First-principles data

- SiH3N(CH3)2 adsorbed on Mo(110): detailed balance with unit sticking on RPBE//rev-vdW-DF2 (remark: the same calculation in rev-vdW-DF2 missed its lab check on binding energies; some starts fell apart, so it may be short-lived) log10 k_des (s⁻¹) at 200 °C 0.5, log10 k_des (s⁻¹) at 300 °C 3.7, log10 k_des (s⁻¹) at 400 °C 5.9
- Si-terminated MoSi2(10-11) slab (hexagonal bulk structure) with NH3 adsorbed: detailed balance with unit sticking on RPBE//rev-vdW-DF2 (remark: the same calculation in rev-vdW-DF2 missed its lab check on binding energies) log10 k_des (s⁻¹) at 200 °C 11.8, log10 k_des (s⁻¹) at 300 °C 12.5, log10 k_des (s⁻¹) at 400 °C 13.0
- Ru(EtCp)2 adsorbed on Ru(10-11): detailed balance with unit sticking on rev-vdW-DF2 (remark: this method missed its lab check on binding energies) log10 k_des (s⁻¹) at 200 °C -0.3, log10 k_des (s⁻¹) at 300 °C 2.8, log10 k_des (s⁻¹) at 400 °C 5.0